{"formula": "Sr2Rh2Ga3", "sg": "C2/m, No. 12", "xc": "r²SCAN", "electronic DOS at the Fermi energy [per eV per atom]": 0.38}
{"formula": "Hf2Rh4Pt2B", "sg": "I4/mmm, No. 139", "xc": "r²SCAN", "Drude plasma frequency [eV]": 3.14, "root mean square (RMS) electron velocity on the Fermi surface [×10⁵ m/s]": 3.14, "product of electrical resistivity ρ and carrier mean free path λ [×10⁻¹⁶ Ω m²]": 17.4, "minimum plasma energy ħω_p [eV]": 3.07, "largest principal value of ωp [eV]": 3.17, "ρλ along the most favorable axis [×10⁻¹⁶ Ω m²]": 16.6}
{"formula": "AmOI", "sg": "P4/nmm, No. 129", "xc": "r2SCAN+rVV10", "calculated band gap including spin-orbit coupling [eV]": 0.00}
{"formula": "SrCa8Sb6", "sg": "R-3, No. 148", "xc": "r2SCAN+rVV10 shifted to the HSE06 gap", "zero-frequency electronic refractive index": 2.75, "high-frequency dielectric constant": 7.58, "RI at 589 nm": 3.29, "birefringence Δn at long wavelengths": 0.065, "birefringence Δn at 589 nm": 0.135, "absorption threshold for vertical transitions at α = 1 μm⁻¹ [eV]": 2.43}